DFT results

r2SCAN meta-GGA gives tetragonal HoCu2Ge2 (space group I4/mmm, No. 139) an EFG Vzz (Cu) of -0.85 ×10²¹ V/m², a (Vxx − Vyy)/Vzz at the Cu site of 0.00, a magnitude of CQ(Cu) of 4.54 MHz, a highest pure quadrupole resonance frequency of copper of 2.27 MHz, an EFG Vzz (Ge) of 5.47 ×10²¹ V/m² and a (Vxx − Vyy)/Vzz at the Ge site of 0.00.